DFT results

At the DFT-r2SCAN level, interstitial hydrogen in amorphous InGaZnO4 quenched at 3 K/ps (charge: +1, species: hydroxyl, metal neighbors of O: Ga 2.03 Å, In 2.26 Å, Zn 2.38 Å, H to next O: 2.64 Å) (remark: a learned potential made the glass; this method's wavenumbers just missed their lab check) shows a ν_O-H (harmonic) of 3714 cm⁻¹, a bond length d(O-H) of 0.968 Å and a net Bader charge of H of 0.57 e.